Simulation summary

| crystal | symmetry | case | theory | remark | result |
|---|---|---|---|---|---|
| tungsten carbide | P-6m2 | vacancy-mediated migration of Sn, on W's site, paired with a vacancy of W | PBEsol on r²SCAN geometries | not checked against measurements; activation energies built on it missed their lab check | migration barrier within the (001) plane 4.21 eV; upper-bound activation energy for migration in three dimensions 4.24 eV; highest saddle-point energy for solute jumps, relative to the most stable solute–vacancy pair 1.41 eV |
| molybdenum disilicide | I4/mmm | vacancy-mediated migration of Ir, starting from Ir on Si's site and a vacancy of Si, whose lowest pair has Ir moved to Mo's site | optB86b-vdW on r²SCAN geometries | not checked against measurements; an upper bound; activation energies built on it missed their lab check | migration barrier within the (001) plane 1.18 eV; upper-bound activation energy for migration in three dimensions 3.30 eV |
| pentatitanium trisilicide | P6<sub>3</sub>/mcm | vacancy-mediated migration of Mg, on Ti's site, paired with a vacancy of Ti | optB86b-vdW on r²SCAN geometries | not checked against measurements; a structure wasn't relaxed in its final electronic state; activation energies built on it missed their lab check | diffusion barrier along [001] 2.79 eV; upper-bound activation energy for migration in three dimensions 3.24 eV; highest saddle-point energy for solute jumps, relative to the most stable solute–vacancy pair 1.48 eV |
| purple plague | Fm-3m | vacancy-mediated migration of Cd, on Al's site, paired with a vacancy of Al | PBEsol on r²SCAN geometries | not checked against measurements; activation energies built on it missed their lab check | barrier to long-range 3D migration 0.97 eV; highest saddle-point energy for solute jumps, relative to the most stable solute–vacancy pair 0.66 eV |
| iridium monosilicide | Pnma | vacancy-mediated migration of Os, on Ir's site, paired with a vacancy of Ir, axes b < a < c | r²SCAN | not checked against measurements; an upper bound; activation energies built on it missed their lab check | diffusion barrier along [010] 3.09 eV; upper-bound activation energy for migration in three dimensions 3.19 eV; highest saddle-point energy for solute jumps, relative to the most stable solute–vacancy pair 3.00 eV |
| Ti<sub>2</sub>CN | I4<sub>1</sub>/amd | migration of the Y<sub>Ti</sub>–V<sub>Ti</sub> pair, an ordered alloy | RPBE on r²SCAN geometries | not checked against measurements; activation energies built on it missed their lab check | barrier to long-range 3D migration 4.05 eV; highest saddle-point energy for solute jumps, relative to the most stable solute–vacancy pair 3.93 eV |
| tantalum disilicide | P6<sub>2</sub>22 | vacancy-mediated migration of Ir, on Ta's site, paired with a vacancy of Ta | RPBE on r²SCAN geometries | not checked against measurements; an upper bound; a lower path may be missing; activation energies built on it missed their lab check | barrier to long-range 3D migration 5.55 eV; highest saddle-point energy for solute jumps, relative to the most stable solute–vacancy pair 4.00 eV |
| AlSc | Pm-3m | vacancy-mediated migration of Co, on Al's site, paired with a vacancy of Al | RPBE on r²SCAN geometries | not checked against measurements; the whole cell distorts, so it may depend on the cell's size; an upper bound; activation energies built on it missed their lab check | barrier to long-range 3D migration 2.31 eV; highest saddle-point energy for solute jumps, relative to the most stable solute–vacancy pair 2.06 eV |
| nickel disilicide | Fm-3m | V<sub>Ni</sub> migration, self-diffusion | PBEsol on r²SCAN geometries | not checked against measurements; activation energies built on it missed their lab check | barrier to long-range 3D migration 3.22 eV |
| diniobium nitride | P-31m | vacancy-mediated migration of Zn, on Nb's site, paired with a vacancy of Nb | RPBE on r²SCAN geometries | not checked against measurements; activation energies built on it missed their lab check | migration barrier within the (001) plane 2.93 eV; upper-bound activation energy for migration in three dimensions 3.27 eV; highest saddle-point energy for solute jumps, relative to the most stable solute–vacancy pair 0.44 eV |
| diffusion of the interstitial H along the Σ5 (210)[001] symmetric tilt grain boundary in rock-salt TiN | - | - | r²SCAN | not checked against measurements | diffusion barrier along [001] 0.72 eV; diffusion barrier along [1-20] 2.92 eV; lowest-direction migration energy relative to bulk 0.28 eV; migration barrier in the easiest direction minus the bulk's, plus the segregation energy -2.51 eV |
| hafnium | P6<sub>3</sub>/mmc | vacancy-mediated migration of Ti, on Hf's site, paired with a vacancy of Hf | r²SCAN | not checked against measurements | barrier to long-range 3D migration 0.92 eV; highest saddle-point energy for solute jumps, relative to the most stable solute–vacancy pair 0.92 eV; E<sub>b</sub>(solute–vacancy), with E<sub>b</sub> > 0 for attraction 0.01 eV |